Compound  Case  Theory  Remark  Result
tetragonal (P42/nmc) HfO2 with Ca on 3.12% of the cation sites and W on 3.12% of the cation sites  stress-free, one quasi-random Hf30CaWO64 cell  HSE06 on r2SCAN+rVV10 geometries  not checked against measurements  calculated E_g (counting any defect levels) 4.14 eV
2D TaOFCl of NbOI₂ type with alternating Cl–F bridge order and metal pairing across Cl  polar initial guess, then relaxed  DFT-r2SCAN  not checked against measurements; it has no polar well  calculated E_g 1.01 eV
AbC–AbbA-stacked parallel van der Waals heterobilayer of GaSe-type AlSe on HfSe₂  stacking written from the bottom layer up, anion sites capitalized, lattice mismatch fully accommodated by strain  HSE06 on r2SCAN+rVV10 geometries  not checked against measurements  calculated E_g 1.27 eV
Sc,H-codoped t-HfO₂ (P42/nmc) with 6.25% Sc on the cation sublattice and 3.12% H on the anion sublattice  zero pressure, one Hf₃₀Sc₂O₆₂H₂ SQS  DFT-HSE06  not checked against measurements  calculated E_g (counting any defect levels) 6.00 eV
perovskite-phase CaTiO₃ with 1 lanthanum and 1 lithium co-substituted for calcium in every 8 formula units  lowest-energy ordering sampled, stress-free Pm structure  HSE06 on r2SCAN+rVV10 geometries  not checked against measurements  calculated E_g 4.08 eV
rocksalt MgO with 4 Mg replaced by Zn in a supercell of 16 formula units  one quasi-random cell, stress-free, space group Fmm2  r2SCAN+rVV10  not checked against measurements  calculated E_g 3.88 eV
(Sr, Nb) co-doped monoclinic Hf₀.₅Zr₀.₅O₂ (P21/c) with 6.25% Sr and 12.5% Nb on the cation sites  zero pressure, one Hf₁₃Zr₁₃Nb₄Sr₂O₆₄ SQS  DFT-PBEsol  not checked against measurements  calculated E_g (counting any defect levels) 3.00 eV
(Al, V) co-doped monoclinic ZrO₂ (P21/c) with 6.25% Al and 6.25% V on the cation sites  zero pressure, one Zr₂₈Al₂V₂O₆₄ SQS  HSE06 on r2SCAN+rVV10 geometries  not checked against measurements  calculated E_g (counting any defect levels) 3.45 eV
wurtzite Al0.75Sc0.25N with Zn on 4.17% of the cation sites and Hf on 4.17% of the cation sites  stress-free, one quasi-random Al32Sc12Hf2Zn2N48 cell, uniform polarization reversal through the layered hexagonal structure  HSE06 on r2SCAN+rVV10 geometries  -  calculated E_g (at the transition state) 3.06 eV
(Li, Nb) co-doped layered hexagonal GaN with 4.17% Li and 4.17% Nb on the cation sites, layers held flat  zero pressure, one Ga₄₄Li₂Nb₂N₄₈ SQS  DFT (LDA)  the same calculation in HSE06 missed its lab check  calculated E_g (counting any defect levels) 1.54 eV
HfO₂ + 6.25 at.% La + 6.25 at.% Nb (cation basis), orthorhombic Pbca, antipolar  Hf₂₈La₂Nb₂O₆₄ SQS supercell, one configuration, matched to the polar phase's (001) plane at -2% biaxial strain, own lowest-energy orientation  DFT-r2SCAN  not checked against measurements  calculated E_g (counting any defect levels) 3.39 eV
AbA/BcB/CaC/AbA/BcB/AbA-stacked 6-layer MoS₂  stacking written from the bottom layer up, anion sites capitalized  DFT (LDA)  not checked against measurements  calculated E_g 0.67 eV
cation-codoped polar orthorhombic HfO₂ containing La (6.25% of cation sites) and V (6.25% of cation sites)  zero pressure, one Hf₂₈La₂V₂O₆₄ SQS  DFT-HSE06  not checked against measurements  calculated E_g (counting any defect levels) 3.47 eV
polar Pca2₁ phase of ZrO₂ with 12.5 cat.% Ga and compensating vacancies on 3.12% of O sites  Zr₂₈Ga₄O₆₂ SQS supercell, one configuration, matched to the polar phase's (001) plane at -2% biaxial strain, own lowest-energy orientation  HSE06 on r2SCAN+rVV10 geometries  not checked against measurements  calculated E_g (counting any defect levels) 5.39 eV
polar orthorhombic (Pca21) HfO2 with Sc on 6.25% of the cation sites and compensating vacancies on 1.56% of the O sites  clamped to the polar phase's (111) plane at +2% biaxial strain, in its own lowest orientation, one quasi-random Hf30Sc2O63 cell  DFT-PBEsol  not checked against measurements  calculated E_g (counting any defect levels) 3.60 eV
t-Hf₀.₇₅Zr₀.₂₅O₂:Sc (P42/nmc) with 12.5% Sc on the cation sublattice and 3.12% charge-compensating V_O on the O sublattice  zero pressure, one Hf₂₁Zr₇Sc₄O₆₂ SQS  DFT (LDA)  not checked against measurements  calculated E_g (counting any defect levels) 4.09 eV